Computed values

ensemble Monte Carlo (on r²SCAN's valleys corrected by HSE06) gives ordered In0.25Al0.75P in P-43m a v_drift (electrons, F = 100 kV/cm, T = 600 K) of 0.69 10⁷ cm/s.
HSE06+D3 predicts that HgZnSn2As4 in I-4 (temperature: 300) has a relative weight of the four-phonon channel in the scattering of phonons that carry heat, from HSE06-based Boltzmann transport at 300 K of 25.4 % and a mean free path above which phonons carry half of the heat at 300 K (Boltzmann transport, HSE06) of 86.4 nm.
G0W0 with spin-orbit coupling gives BaIn2P2 (barium indium phosphide) in P21/m a calculated E_gap of 1.02 eV.
GIPAW in r²SCAN-L, on the structure from r²SCAN predicts that YBiO4 (yttrium bismuth oxide) in P2/c (element: O) has an average ¹⁷O chemical shift of 474 ppm and a largest ¹⁷O shielding span Ω of 408 ppm.
DFT (r2SCAN) predicts that KHf3Te6 (potassium hafnium telluride) in P-3m1 has a net magnetization of 0.00 μ_B/atom.
DFT (r2SCAN) gives Sc2Pt3Si2 (scandium platinum silicide) in Pbam a formation enthalpy of -1.27 eV/atom.
DFT (r2SCAN) gives the (20-21) face of La-Co-Ga compound LaCo3Ga2 in P6/mmm a workfunction of 3.81 eV.
DD-RSH-CAM with spin-orbit coupling predicts that Al2Ge4O11 in P-1 has a calculated E_gap of 6.82 eV.
hybrid DFT (HSE06) predicts that BaCd2O3 in Imm2 has a calculated E_gap of 1.66 eV.
hybrid DFT (HSE06) gives InSI in I41/a a calculated E_gap of 2.86 eV.
DFT (r2SCAN) gives the In-Sn-Bi compound InSn4Bi in C2/m a formation enthalpy of 0.19 eV/atom.
r²SCAN+rVV10 gives the La-Ga-Sn compound La4Ga2Sn5 in P2/m a net magnetization of 0.00 μ_B/atom.
DFT (r2SCAN) gives PdAsS in P213 a density of 6.59 g/cc, a formation energy ΔE_cp relative to the most competing phases of -50 meV per atom, an E_coh of 3.72 eV/atom and a N(E_F) of 0.48 per eV per atom.
HSEsol predicts that Ag5In2Cl12 (silver indium chloride) in C2/m has a net magnetization of 0.03 μ_B/atom.
DFT (r2SCAN) predicts that the (10-12) face of Zr-Pb compound Zr5Pb3 in P63/mcm has a γ_surf of 1.37 J/m^2.
Boltzmann equation in r²SCAN predicts that LaCoN3 (lanthanum cobalt nitride) in C2/m has a fraction of the phonon thermal conductivity carried by interband tunneling at 300 K (r2SCAN BTE) of 6.47 %, a max/min LTC anisotropy at 300 K (DFT-r2SCAN + BTE) of 1.75, a lattice thermal conductivity along the least conductive direction at 300 K (BTE, r2SCAN) of 2.29 W m-1 K-1, a mean relative phonon linewidth at 300 K (BTE, r2SCAN) of 3.40 % and an average lattice thermal conductivity at 300 K from the Boltzmann transport equation with r2SCAN of 2.93 W m-1 K-1.
DFT (r2SCAN) gives Nb3AlC2 (niobium aluminum carbide) in P63/mmc a net magnetization of 0.00 μ_B/atom.
DFT (r2SCAN) gives Na6CrF12 in P-1 a density of 2.69 g/cc, a formation energy ΔE_cp relative to the most competing phases of 52 meV per atom and an E_coh of 3.69 eV/atom.
optB86b-vdW predicts that TlBr2 (thallium bromide) in Pnna has a net magnetization of 0.00 μ_B/atom.
DFT (r2SCAN) gives Ba3Sc2O7 (barium scandium oxide) in I4/mmm a bulk modulus B_0 of 107 GPa.
DFT (r2SCAN) predicts that delafossite CuInO2 in R-3m has a BTE-calculated LTC along the a axis at 300 K using r2SCAN of 26.49 W m-1 K-1, a lattice thermal conductivity along the b axis at 300 K (BTE, r2SCAN) of 26.49 W m-1 K-1, a lattice thermal conductivity along [001] at 300 K obtained by solving the BTE with r2SCAN force constants of 37.31 W m-1 K-1, a Λ_50 at 300 K (phonon BTE, r2SCAN) of 150.5 nm, an isotropic average of the lattice thermal conductivity tensor at 300 K without isotopic disorder (phonon Boltzmann equation, r2SCAN meta-GGA) of 30.86 W m-1 K-1 and a four-phonon contribution to the total scattering rate of heat-carrying phonons at 300 K (BTE, r2SCAN) of 9.6 %.
an optimally tuned hybrid with spin-orbit coupling gives InBrF2 in C2/m a calculated E_gap of 6.09 eV.
r²SCAN+rVV10 gives the (11-22) face of Hf-Ta-Fe compound HfTaFe4 in P-3m1 a workfunction of 4.23 eV.
DFT (r2SCAN) gives PrCoGe (praseodymium cobalt germanide) in P4/nmm (remark: 4f moments left out) a highest magnetic moment on any atom of 1.51 μB, a saturation magnetic polarisation J_s of 0.00 T and a magnitude of the spin polarization at the Fermi level of 0.00 %.
r²SCAN+rVV10 predicts that Ho2Sc3Se6 (holmium scandium selenide) in C2/m has a density of 6.18 g/cc, a formation energy ΔE_cp relative to the most competing phases of 1 meV per atom and a N(E_F) of 0.44 per eV per atom.
DFT (r2SCAN) predicts that MgZr3Zn4 in I4/mmm has a formation enthalpy of -0.29 eV/atom.
phonons alone in r²SCAN, at 300 K predicts that Pr3PS2 in Immm has an electron MFP at 300 K (r²SCAN, incl. SOC correction if any) of 8.4 nm and a phonon contribution to the electrical resistivity at 300 K at the r2SCAN level, with any spin-orbit coupling (SOC) correction included of 19.48 μΩ·cm.
derived from AMSET without the carriers' screening of phonons (r²SCAN's bands fitted to HSE06's, with spin-orbit coupling), and from the phonons' Boltzmann equation (r²SCAN) gives ordered CdSe0.2S0.8 in R3m a peak n-type ZT at 900 K with the lattice thermal conductivity scaled from 300 K of 0.19.
Boltzmann equation in the hybrid HSE06 predicts that Sc4GeTe4 in C2/m has a proportion of lattice thermal conductivity due to interband phonon tunnelling at 300 K (Boltzmann transport, HSE06) of 3.04 % and an average phonon linewidth as a percentage of frequency at 300 K from a BTE calculation at the HSE06 level of 1.34 %.
DFT (r2SCAN) gives the Ac-Ir-Sn compound AcIr2Sn2 in P4/nmm a bulk modulus B_0 of 131 GPa.
hybrid DFT (HSE06) predicts that BaYAgTe3 (barium yttrium silver telluride) in Cmcm has a minimum vertical separation between the two lowest conduction bands near the CBM (HSE06, up to 5 eV) of 0.31 eV and a larger of the electron and hole density-of-states effective masses (HSE06) of 0.618 m_e.
r²SCAN+U+rVV10 gives the (10-11) face of PbMn2Cl6 (lead manganese chloride) in P-31m a γ_surf of 0.31 J/m^2.